Computed values

Crystal  System  Theory  Remark  Carbon 1s ionisation energy referred to the adsorbate-free surface's vacuum level after calibration against a single measured line [eV]
amorphous SiO2 surface at a coverage of 4.1 OH per nm²  C atom (in a molecule with no bond to the surface; bonded to 2 H, O and C) of intact adsorbed SiMe3(OEt), adsorption density 0.69 nm⁻²  r2SCAN ΔSCF on r2SCAN+rVV10 geometries  its lab check passed, but had no case like this; one small patch, and a learned potential made the glass; the surface is metastable, as it has a lower form  291.99